First-principles data

Task: estimate the PBE result for Al3InO8Zn2 (No. 166) (under 12 GPa).
Answer: electron band mass 0.31 m₀

Task: estimate the LDA result for elpasolite Cs2F6KY.
Answer: electron band mass 0.45 m₀

Q: What does PBE give for AlIn3O6 (No. 146) (-1.6% (0001) biaxial strain)?
A: The electron band mass is 0.20 m₀.

Measurements on unstrained SiC (phase not stated) find an electron mass of 0.6 m_e.
Task: estimate the GFN1-xTB (tight binding) result for 14H-silicon carbide (+3% biaxial (10-10) strain at constant perpendicular cell length).
Answer: electron band mass 0.66 m₀

Q: What does PBEsol give for defect chalcopyrite mercury gallium selenide (No. 82)?
A: The electron band mass is 0.10 m₀.

Task: estimate the RPBE result for Hf2O9SnSr3 (No. 123).
Answer: electron band mass 0.42 m₀

Task: estimate the PBEsol result for lanthanum yttrium oxide (No. 164) (-1.5% (0001) biaxial strain) (remark: doubtful).
Answer: electron band mass 1.07 m₀

Q: What does rSCAN give for a two-dimensional crystal of HfSSe?
A: The electron band mass is 0.42 m₀.